Computed values

formula, system, method, remark, result
gas-phase silylation reaction SiH2I2 + SiH4 → SiH3SiH2I + HI, -, ωB97X-D3(BJ), -, Si-Si distance (new bond in the first product) 2.32 Å; Si-Si Mayer bond order (new bond in the first product) 0.94; reaction-centre Si charge in the first product by Hirshfeld partitioning 0.19 e; newly formed H–I bond distance in product 2 1.61 Å; MBO(H–I) for the new bond in the second product 0.99
the intermediate in the aqueous oxidation of the Si-Si bond of Si(SiH3)(NH2)(OH)-SiH3 (a cluster model of silicon with nitrogen) by HO2⁻, "3 further explicit waters, etchant at 1 mol/L, multistep oxidation; at this point: adduct", B3LYP-D4/C-PCM, -, Si-Si bond distance (bond to the leaving group) 2.385 Å
first transition state in the aqueous cleavage of the Si-Si bond of Si(OSiH3)2(SiH3)-SiH3 (a cluster model of silicon under its native oxide) by HF, "3 further explicit waters, etchant at 1 mol/L, associative path; at this point: Si-F forms and 2 H transfers", B3LYP-D4/C-PCM, -, "Si-Si bond distance (bond to the leaving group) 2.350 Å; imaginary frequency magnitude 494 cm-1; r(Si–F, forming) 1.942 Å; angle of the bond being formed to the leaving-group bond 88 degrees"
TS for gas-phase activation of Si2H6 by Co(CO)3 via oxidative addition to form Co(SiH3)2(CO)3, doublet path, ωB97X-D3(BJ), -, scissile Si–Si bond length 2.43 Å; Mayer bond order of the breaking Si-Si bond 0.70; Co-Si distance (shorter forming bond) 2.27 Å; Co-Si Mayer bond order (shorter forming bond) 0.59; Co-Si distance (longer forming bond) 2.56 Å; Co-Si Mayer bond order (longer forming bond) 0.41
first transition state in the aqueous cleavage of the Si-Si bond of SiH3-SiH3 (a cluster model of silicon) by water (helped by H3PO4), "3 further explicit waters, etchant at 1 mol/L, direct path with no adduct; at this point: Si-O forms, Si-Si breaks and H transfer", B3LYP-D4/C-PCM, -, "Si-Si bond distance (bond to the leaving group) 2.943 Å; imaginary frequency magnitude 79 cm-1; r(Si–O, forming) 1.747 Å; angle of the bond being formed to the leaving-group bond 170 degrees"
first transition state in the aqueous cleavage of the Si-Si bond of SiH(SiH3)2-SiH3 (a cluster model of silicon) by HO2⁻ (keeping its O-O bond), "3 further explicit waters, etchant at 1 mol/L, associative path; at this point: Si-O forms", B3LYP-D4/C-PCM, -, "Si-Si bond distance (bond to the leaving group) 2.340 Å; imaginary frequency magnitude 69 cm-1; r(Si–O, forming) 2.247 Å; angle of the bond being formed to the leaving-group bond 85 degrees"
intermediate in the aqueous oxidation of the Si-Si bond of Si(SiH3)(OH)2-SiH3 (a cluster model of silicon) by peracetic acid, "3 further explicit waters, etchant at 1 mol/L, multistep oxidation; at this point: adduct", B3LYP-D4/C-PCM, -, Si-Si bond distance (bond to the leaving group) 2.361 Å
third intermediate in the aqueous cleavage of the Si-Si bond of SiH2(OH)-SiF3 (a cluster model of silicon) by water, "3 further explicit waters, in pure water, associative path; at this point: with the bond broken and a new group on the center", B3LYP-D4/C-PCM, -, Si-Si bond distance (bond to the leaving group) 4.481 Å
second transition state in the aqueous cleavage of the Si-Si bond of SiH(OH)-SiH2 in the ring SiH(OH)(SiH2)4 (a cluster model of amorphous silicon) by water, "3 further explicit waters, in pure water, direct path with no adduct; at this point: 2 H transfers", B3LYP-D4/C-PCM, -, Si-Si bond distance (bond to the leaving group) 4.057 Å; imaginary frequency magnitude 824 cm-1
first intermediate in the aqueous cleavage of the Si-Si bond of SiH2(OH)-SiF3 (a cluster model of silicon) by water, "3 further explicit waters, in pure water, associative path; at this point: adduct", B3LYP-D4/C-PCM, -, Si-Si bond distance (bond to the leaving group) 2.413 Å
"aqueous Si(OH)F-Si on an edge of a ten-atom cage cut from silicon and capped with H, as on a (100) face", before any attack on the bond shown by the dash, B3LYP-D4/C-PCM, -, Si-Si bond distance (bond to the leaving group) 2.345 Å
the second transition state in the aqueous cleavage of the Si-Si bond of Si(SiH3)2(OH)-SiH3 (a cluster model of silicon) by HF with HCl, "3 further explicit waters, etchant at 1 mol/L, its parts already together, associative path; at this point: Si-Si breaks and 2 H transfers", B3LYP-D4/C-PCM, -, Si-Si bond distance (bond to the leaving group) 3.575 Å; imaginary frequency magnitude 60 cm-1
second intermediate in the aqueous cleavage of the Si-Si bond of Si(SiH3)2(OH)-SiH3 (a cluster model of silicon) by HF, "1 further explicit water, etchant at 1 mol/L, associative path; at this point: with the bond broken and a new group on the center", B3LYP-D4/C-PCM, -, Si-Si bond distance (bond to the leaving group) 4.060 Å; Si–F distance to the incoming group 1.646 Å; angle θ between the newly formed bond and the bond to the leaving group (LG) 174 degrees
second intermediate in the aqueous cleavage of the Si-Si bond of SiH3-SiH3 (a cluster model of silicon) by OH⁻, "3 further explicit waters, etchant at 1 mol/L, associative path; at this point: with the bond broken and a new group on the center", B3LYP-D4/C-PCM, -, Si-Si bond distance (bond to the leaving group) 4.169 Å; Si–O distance to the incoming group 1.660 Å; angle θ between the newly formed bond and the bond to the leaving group (LG) 44 degrees
"first intermediate in the aqueous oxidation of the Si-Si bond of Si(OH)-Si at a corner of a ten-atom cage cut from silicon and capped with H, as on a (111) face (a cluster model of silicon) by H2O2", "3 further explicit waters, etchant at 1 mol/L, multistep oxidation; at this point: adduct", B3LYP-D4/C-PCM, -, Si-Si bond distance (bond to the leaving group) 2.369 Å
the first transition state in the aqueous cleavage of the Si-Si bond of Si(OH)2F-SiH3 (a cluster model of silicon) by HF, "3 further explicit waters, etchant at 1 mol/L, associative path; at this point: Si-F forms and 2 H transfers", B3LYP-D4/C-PCM, -, "Si-Si bond distance (bond to the leaving group) 2.332 Å; imaginary frequency magnitude 151 cm-1; r(Si–F, forming) 2.274 Å; angle of the bond being formed to the leaving-group bond 78 degrees"
first intermediate in the aqueous cleavage of the Si-Si bond of SiH2(SiH3)-SiH3 (a cluster model of silicon) by F⁻, "3 further explicit waters, etchant at 1 mol/L, associative path; at this point: adduct", B3LYP-D4/C-PCM, -, Si-Si bond distance (bond to the leaving group) 2.353 Å; Si–F distance to the incoming group 1.947 Å; angle θ between the newly formed bond and the bond to the leaving group (LG) 84 degrees
second transition state in the aqueous oxidation of the Si-Si bond of Si(SiH3)F2-SiH3 (a cluster model of silicon) by peracetic acid with HF, "3 further explicit waters, etchant at 1 mol/L, its parts already together, multistep oxidation; at this point: Si-O forms, Si-Si breaks, O-O breaks and H transfer", B3LYP-D4/C-PCM, -, Si-Si bond distance (bond to the leaving group) 2.416 Å; imaginary frequency magnitude 402 cm-1
first intermediate in the aqueous cleavage of the Si-Si bond of SiH2(OH)-Si(SiH3)3 (a cluster model of silicon) by F⁻, "3 further explicit waters, etchant at 1 mol/L, associative path; at this point: adduct", B3LYP-D4/C-PCM, -, Si-Si bond distance (bond to the leaving group) 2.375 Å; Si–F distance to the incoming group 1.866 Å; angle θ between the newly formed bond and the bond to the leaving group (LG) 87 degrees
gas-phase silylation reaction SiH3I + SiH4 → Si2H6 + HI, -, ωB97X-D3(BJ), -, Si-Si distance (new bond in the first product) 2.33 Å; Si-Si Mayer bond order (new bond in the first product) 0.95; reaction-centre Si charge in the first product by Hirshfeld partitioning 0.20 e; newly formed H–I bond distance in product 2 1.61 Å; MBO(H–I) for the new bond in the second product 0.99
the intermediate in the aqueous cleavage of the Si-Si bond of Si(SiH3)2(OH)-SiH3 (a cluster model of silicon) by HF with acetic acid, "3 further explicit waters, etchant at 1 mol/L, its parts already together, associative path; at this point: adduct", B3LYP-D4/C-PCM, -, Si-Si bond distance (bond to the leaving group) 2.486 Å; Si–F distance to the incoming group 1.819 Å; angle θ between the newly formed bond and the bond to the leaving group (LG) 176 degrees
SiF3-Si(SiH3)3(aq), before any attack on the bond shown by the dash, B3LYP-D4/C-PCM, -, Si-Si bond distance (bond to the leaving group) 2.315 Å
first transition state in the aqueous cleavage of the Si-Si bond of SiH(NH2)2-SiH3 (a cluster model of silicon-rich nitride) by OH⁻, "3 further explicit waters, etchant at 1 mol/L, associative path; at this point: Si-O forms", B3LYP-D4/C-PCM, -, "Si-Si bond distance (bond to the leaving group) 2.337 Å; imaginary frequency magnitude 43 cm-1; r(Si–O, forming) 2.744 Å; angle of the bond being formed to the leaving-group bond 72 degrees"
second transition state in the aqueous oxidation of the Si-Si bond of Si(SiH3)F2-SiH3 (a cluster model of silicon) by H2SO5, "3 further explicit waters, etchant at 1 mol/L, its parts already together, multistep oxidation; at this point: Si-O forms, Si-Si breaks, O-O breaks and H transfer", B3LYP-D4/C-PCM, -, Si-Si bond distance (bond to the leaving group) 2.414 Å; imaginary frequency magnitude 392 cm-1
second transition state in the aqueous cleavage of the Si-Si bond of SiH2(OH)-SiH2CH3 (a cluster model of carbon-doped silicon) by HF, "3 further explicit waters, etchant at 1 mol/L, associative path; at this point: Si-Si breaks and H transfer", B3LYP-D4/C-PCM, -, Si-Si bond distance (bond to the leaving group) 3.012 Å; imaginary frequency magnitude 118 cm-1
intermediate in the aqueous oxidation of the Si-Si bond of SiH2(OH)-SiF3 (a cluster model of silicon) by H2O2, "3 further explicit waters, etchant at 1 mol/L, multistep oxidation; at this point: with the bond whole", B3LYP-D4/C-PCM, -, Si-Si bond distance (bond to the leaving group) 2.344 Å
transition state of the gas-phase oxidative addition Ir(acac)(CO)2 + Si2H6 → Ir(SiH3)2(acac)(CO)2, singlet path; acac: acetylacetonate, ωB97X-D3(BJ), -, scissile Si–Si bond length 2.45 Å; Mayer bond order of the breaking Si-Si bond 0.85; Ir-Si distance (shorter forming bond) 2.60 Å; Ir-Si Mayer bond order (shorter forming bond) 0.35; Ir-Si distance (longer forming bond) 2.86 Å; Ir-Si Mayer bond order (longer forming bond) 0.17
the gas-phase oxidative addition Co(CO)2(NO) + Si2H6 → Co(SiH3)2(CO)2(NO), -, ωB97X-D3(BJ), spin-contaminated; the path may end in a higher isomer of the product, product-state d_Si–Si of the scissile bond after cleavage 4.58 Å; MBO of the cleaved Si–Si bond in the product 0.03; new Co–Si bond length in the product 2.30 Å; Mayer bond index for the Co-Si bond formed in the product 0.76; Hirshfeld charge on Co in the product -0.08 e
the first intermediate in the aqueous cleavage of the Si-Si bond of SiF-Si under the dimer of a nine-atom cage cut from Si(100) and capped with H (a cluster model of silicon) by OH⁻, "3 further explicit waters, etchant at 1 mol/L, associative path; at this point: adduct", B3LYP-D4/C-PCM, -, Si-Si bond distance (bond to the leaving group) 2.471 Å; Si–O distance to the incoming group 1.716 Å; angle θ between the newly formed bond and the bond to the leaving group (LG) 89 degrees
first transition state in the aqueous oxidation of the Si-Si bond of Si(OH)3-SiH3 (a cluster model of silicon) by H2O2 with HF, "3 further explicit waters, etchant at 1 mol/L, its parts already together, multistep oxidation; at this point: Si-O forms and H transfer", B3LYP-D4/C-PCM, -, "Si-Si bond distance (bond to the leaving group) 2.362 Å; imaginary frequency magnitude 153 cm-1; r(Si–O, forming) 2.057 Å; angle of the bond being formed to the leaving-group bond 83 degrees"
intermediate in the aqueous oxidation of the Si-Si bond of Si(SiH3)(CH3)(OH)-SiH3 (a cluster model of silicon with carbon) by H2O2, "3 further explicit waters, etchant at 1 mol/L, multistep oxidation; at this point: adduct", B3LYP-D4/C-PCM, -, Si-Si bond distance (bond to the leaving group) 2.394 Å
intermediate in the aqueous cleavage of the Si-Si bond of Si(SiH3)2(OH)-SiH3 (a cluster model of silicon) by F⁻, "4 further explicit waters, etchant at 1 mol/L, associative path; at this point: adduct", B3LYP-D4/C-PCM, -, Si-Si bond distance (bond to the leaving group) 2.339 Å; Si–F distance to the incoming group 2.318 Å; angle θ between the newly formed bond and the bond to the leaving group (LG) 76 degrees